First-principles data

1. CH2OH adsorbed on Rh(211) precovered with 9.4 CO per nm², 1.07 nm² cell: rev-vdW-DF2 adsorbate net charge from Bader charge analysis 0.05 e, work function change upon adsorption, ΔΦ -0.06 eV, highest-frequency harmonic mode of the adsorbate 3330 1/cm
2. WCl5 adsorption on clean P4_2/mnm TiO2(110), coverage 0.87 per nm², intact: r²SCAN+rVV10 (remark: the gap nearly closes, so it's sensitive to the cell and method; at best metastable, as a reacted form is lower in r2SCAN+rVV10) Q_Bader(adsorbate), net 0.18 e, change in vacuum level on adsorption 0.81 eV, absolute Hirshfeld spin moment of the adsorbate 0.34 Bohr magnetons
3. chd adsorbed on Ir(111) precovered with 1.9 (MeCp) per nm², 1.61 nm² cell, chd: 1,3-cyclohexadiene: rev-vdW-DF2 adsorbate net charge from Bader charge analysis -0.24 e, work function change upon adsorption, ΔΦ -0.30 eV, highest-frequency harmonic mode of the adsorbate 3027 1/cm
4. phenylamine on clean ZrN(100), coverage 0.73 per nm², intact: r²SCAN+rVV10 Q_Bader(adsorbate), net -0.40 e, adsorption-induced work function change -0.10 eV
5. MoI4 adsorbed on the Si-terminated Mo3Si(110) surface precovered with 17.7 Si atoms/nm², 1.35 nm² cell: rev-vdW-DF2 (remark: the surface itself rearranges; the search may have missed a lower arrangement of the layer) adsorbate net charge from Bader charge analysis -0.79 e, work function change upon adsorption, ΔΦ 0.26 eV, highest-frequency harmonic mode of the adsorbate 234 1/cm
6. SiH3SiHSiH3 adsorbed on Si-terminated tetragonal WSi2(112) precovered with 18.5 W per nm², 1.24 nm² cell: rev-vdW-DF2 (remark: an adsorbate has partly split; an adsorbed state may be short-lived; the layer is metastable) adsorbate net charge from Bader charge analysis -1.19 e, work function change upon adsorption, ΔΦ 0.25 eV, highest-frequency harmonic mode of the adsorbate 2124 1/cm
7. SiMe3Cl adsorbed on hydroxylated α-Al2O3(0001), with 5.1 terminal OH and 5.1 bridging OH per nm², coverage 0.73 per nm², intact: r²SCAN+rVV10 (remark: at best metastable, as a reacted form is lower in r2SCAN+rVV10) Q_Bader(adsorbate), net 0.02 e, change in vacuum level on adsorption -0.36 eV
8. Br* on Mo(321) with 7.2 pre-adsorbed Br* per nm², 1.11 nm² cell: rev-vdW-DF2 adsorbate net charge from Bader charge analysis -0.46 e, work function change upon adsorption, ΔΦ 0.16 eV, highest-frequency harmonic mode of the adsorbate 171 1/cm
9. SiHI2/PtSi(011) (b < a < c setting, Si-terminated) with 15.8 Si/nm² preadsorbed, 1.58 nm² cell: rev-vdW-DF2 (remark: the surface itself rearranges; the search may have missed a lower arrangement of the layer) adsorbate net charge from Bader charge analysis -0.19 e, work function change upon adsorption, ΔΦ 0.14 eV, highest-frequency harmonic mode of the adsorbate 2139 1/cm
10. NO/Ge(100)-(2×1)-Cl (one Cl bonded to each dimer atom), coverage 0.78 per nm², intact: r²SCAN+rVV10 (remark: at best metastable, as a reacted form is lower in r2SCAN+rVV10) Q_Bader(adsorbate), net -0.08 e, change in vacuum level on adsorption -0.03 eV, absolute Hirshfeld spin moment of the adsorbate 0.91 Bohr magnetons
11. SiMe3(OH) adsorbed on bare monoclinic ZrO2(-111), coverage 0.75 per nm², intact: r²SCAN+rVV10 (remark: at best metastable, as a reacted form is lower in r2SCAN+rVV10) Q_Bader(adsorbate), net -0.01 e, change in vacuum level on adsorption -0.49 eV
12. SiH3Cl on the Si-terminated RhSi(011) surface (MnP type, axes b < a < c) with a precoverage of 10.1 F per nm², 1.58 nm² cell: rev-vdW-DF2 (remark: the surface itself rearranges; the layer rearranges into a lower form than its reference; an adsorbed state may be short-lived; the layer has a lower arrangement that the search missed; may include a further rebuilding of the surface) adsorbate net charge from Bader charge analysis 0.12 e, work function change upon adsorption, ΔΦ -0.56 eV, highest-frequency harmonic mode of the adsorbate 2256 1/cm
13. AlH(iPr-amd) adsorbed on Al/Cu-terminated θ-CuAl2(101), iPr-amd: N,N'-diisopropylacetamidinate: rev-vdW-DF2 adsorbate net charge from Bader charge analysis 0.21 e, adsorbate-induced work function change, one adsorbate per 1.88 nm² -0.89 eV, highest-frequency harmonic mode of the adsorbate 3093 1/cm
14. RuH2(PF3) adsorbed on Al/Ru-terminated RuAl(110): rev-vdW-DF2 (remark: a ligand is bound by another atom than usual; some starts fell apart, so it may be short-lived) adsorbate net charge from Bader charge analysis -0.73 e, adsorbate-induced work function change, one adsorbate per 1.01 nm² 0.06 eV, highest-frequency harmonic mode of the adsorbate 1471 1/cm
15. SiH3N(CH3)2 on the Si-terminated (111) facet of TiSi2 (C54 structure) after preadsorption of 8.8 CH3 per nm², 1.36 nm² cell: rev-vdW-DF2 (remark: the surface itself rearranges; an adsorbed state may be short-lived; it may split as it lands; may include a further rebuilding of the surface) adsorbate net charge from Bader charge analysis 0.01 e, work function change upon adsorption, ΔΦ -0.15 eV, highest-frequency harmonic mode of the adsorbate 3007 1/cm
16. cyclo[CCCHCHCH] ring on Al-terminated D0₂₃-structured ZrAl3(110): rev-vdW-DF2 adsorbate net charge from Bader charge analysis -2.32 e, adsorbate-induced work function change, one adsorbate per 1.47 nm² -0.15 eV, highest-frequency harmonic mode of the adsorbate 3114 1/cm